Simulation summary

harmonic transition-state theory on rev-vdW-DF2 gives the reaction CoCp2* → Co(Cp)* + (Cp)* on Co/Si-terminated CoSi(100) precovered with 6.4 Cl per nm² (1.56 nm² of surface per periodic cell) (remark: this method missed its lab check on clean surfaces' barriers; includes a transfer of charge that depends on the cell, and is probably overstated; DFT didn't follow the whole path; may be too fast, as any rise to the separated fragments isn't counted) a log₁₀ of the forward rate constant k_f (s⁻¹) at 200 °C of -11.6, a log₁₀ of the forward rate constant k_f (s⁻¹) at 300 °C of -7.3 and a log₁₀ of the forward rate constant k_f (s⁻¹) at 400 °C of -4.3.
harmonic transition-state theory on RPBE//rev-vdW-DF2 gives HCO* → CH* + O* on D0₂₃-ZrAl3(110), Al-terminated a log₁₀ of the forward rate constant k_f (s⁻¹) at 200 °C of 10.5, a log₁₀ of the forward rate constant k_f (s⁻¹) at 300 °C of 11.0, a log₁₀ of the forward rate constant k_f (s⁻¹) at 400 °C of 11.3 and a log10(k_rev/s⁻¹) at 300 °C, per site at unit coverages of -6.1.
harmonic transition-state theory on r2SCAN+rVV10//rev-vdW-DF2 predicts that the reaction Rh(CH2CHCH2)(CO)2* → Rh(CH2CCH2)(CO)2* + H* on Si-terminated MnP-type RhSi(011) (axes b < a < c) precovered with 12.6 H per nm² (1.58 nm² of surface per periodic cell) (remark: the same calculation in rev-vdW-DF2 missed its lab check on clean surfaces' barriers; the layer rearranges into a higher form than its reference, and a lower one may exist; the barrier may be too low, as DFT didn't follow the whole path; may be too fast, as any rise to the separated fragments isn't counted) has a log₁₀ of the forward rate constant k_f (s⁻¹) at 200 °C of -7.2, a log₁₀ of the forward rate constant k_f (s⁻¹) at 300 °C of -3.6, a log₁₀ of the forward rate constant k_f (s⁻¹) at 400 °C of -1.0 and a log10 of the reactive uptake coefficient at 300 °C, excluding site blocking by the layer of -8.6.
harmonic transition-state theory on optB88-vdW//rev-vdW-DF2 predicts that the elementary step Al(CH3)2Cl* + RuF5* → Al(CH3)2ClF* + RuF4* on Al/Ru-terminated RuAl(110) (remark: the same calculation in rev-vdW-DF2 missed its lab check on barriers; the path may rise further; only an estimate, as no saddle converged; further bonds break past the saddle) has a log10 k_fwd (s⁻¹ per site, unit coverages) at 200 °C of 8.2, a log10 k_fwd (s⁻¹ per site, unit coverages) at 300 °C of 8.8 and a log10 k_fwd (s⁻¹ per site, unit coverages) at 400 °C of 9.2.
harmonic transition-state theory on RPBE//rev-vdW-DF2 predicts that the reaction CH3CH2I* → C2H5* + I* on Ru(0001) precovered with 2.0 CH2CHCHCH2 per nm² (1.02 nm² cell) (remark: the barrier may be too low, as DFT didn't follow the whole path) has a log₁₀ of the forward rate constant k_f (s⁻¹) at 200 °C of 11.8, a log₁₀ of the forward rate constant k_f (s⁻¹) at 300 °C of 12.1, a log₁₀ of the forward rate constant k_f (s⁻¹) at 400 °C of 12.4 and a log10(k_rev/s⁻¹) at 300 °C, per site at unit coverages of 0.8.
harmonic transition-state theory on RPBE//rev-vdW-DF2 gives Al(CH3)3* → Al(CH3)2* + CH3* on the (110) face of CoAl, Al/Co-terminated, with 6.6 CH3 nm⁻² preadsorbed (0.91 nm² of surface per periodic cell) (remark: the layer rearranges into a higher form than its reference, and a lower one may exist; only an estimate, as no saddle converged; DFT didn't follow the whole path; the reactant is unbound in this method, so this means little) a log₁₀ of the forward rate constant k_f (s⁻¹) at 200 °C of -22.9, a log₁₀ of the forward rate constant k_f (s⁻¹) at 300 °C of -17.2 and a log₁₀ of the forward rate constant k_f (s⁻¹) at 400 °C of -13.2.
harmonic transition-state theory on rev-vdW-DF2 predicts that the reaction BH2OC(CH3)(CHC(CH3)(O))* → BHOC(CH3)(CHC(CH3)(O))* + H* on Ir(211) (remark: this method missed its lab check on barriers; a bond is so stretched that an adsorbate may be little more than its pieces; a lower, chelated state may have been missed; the path may not begin at the reactant's pose; no saddle, as the path falls straight to the products) has a log₁₀ of the forward rate constant k_f (s⁻¹) at 200 °C of 10.9, a log₁₀ of the forward rate constant k_f (s⁻¹) at 300 °C of 11.3 and a log₁₀ of the forward rate constant k_f (s⁻¹) at 400 °C of 11.5.
harmonic transition-state theory on RPBE//rev-vdW-DF2 gives SiH2Cl2* dissociating into SiH2Cl* and Cl* on Ru/Si-terminated RuSi (CsCl type) (110) precovered with 6.2 CO per square nanometre (0.97 nm² of surface per periodic cell) (remark: the reactant is unbound in this method, so this means little) a log₁₀ of the forward rate constant k_f (s⁻¹) at 200 °C of 1.8, a log₁₀ of the forward rate constant k_f (s⁻¹) at 300 °C of 3.7 and a log₁₀ of the forward rate constant k_f (s⁻¹) at 400 °C of 5.0.
harmonic transition-state theory on rev-vdW-DF2 predicts that the surface reaction cyclo[CCHCH2CHCCHCH2CH](ads) → cyclo[CCCH2CHCCHCH2CH](ads) + H(ads) on Pt(111) (remark: this method missed its lab check on barriers) has a log₁₀ of the forward rate constant k_f (s⁻¹) at 200 °C of 3.6, a log₁₀ of the forward rate constant k_f (s⁻¹) at 300 °C of 5.4, a log₁₀ of the forward rate constant k_f (s⁻¹) at 400 °C of 6.6 and a log10(k_rev/s⁻¹) at 300 °C, per site at unit coverages of 5.7.
harmonic transition-state theory on RPBE//rev-vdW-DF2 gives the reaction Hf(CH3NCH2)(N(CH3)2)3* → Hf(N(CH3)2)3* + CH3NCH2* on Si-terminated HfSi(210) (axes b < c < a) a log₁₀ of the forward rate constant k_f (s⁻¹) at 200 °C of 7.1, a log₁₀ of the forward rate constant k_f (s⁻¹) at 300 °C of 8.2, a log₁₀ of the forward rate constant k_f (s⁻¹) at 400 °C of 9.0 and a log10(k_rev/s⁻¹) at 300 °C, per site at unit coverages of 3.8.
harmonic transition-state theory on rev-vdW-DF2 gives the surface reaction CHCHCCHC_ads → CHCCHC_ads + CH_ads over Rh(100) (remark: this method missed its lab check on barriers) a log₁₀ of the forward rate constant k_f (s⁻¹) at 200 °C of 4.0, a log₁₀ of the forward rate constant k_f (s⁻¹) at 300 °C of 5.7, a log₁₀ of the forward rate constant k_f (s⁻¹) at 400 °C of 6.8 and a log10(k_rev/s⁻¹) at 300 °C, per site at unit coverages of -0.8.
harmonic transition-state theory on rev-vdW-DF2 predicts that the reaction Ni(PF3)* → Ni* + PF3* on Ni-terminated δ-Ni2Si(100) (axes b < a < c) precovered with 1.9 PF3 per nm² (1.05 nm² of surface per periodic cell) (remark: this method missed its lab check on clean surfaces' barriers) has a log₁₀ of the forward rate constant k_f (s⁻¹) at 200 °C of 3.5, a log₁₀ of the forward rate constant k_f (s⁻¹) at 300 °C of 5.1, a log₁₀ of the forward rate constant k_f (s⁻¹) at 400 °C of 6.2 and a log10(k_rev/s⁻¹) at 300 °C, per site at unit coverages of 5.4.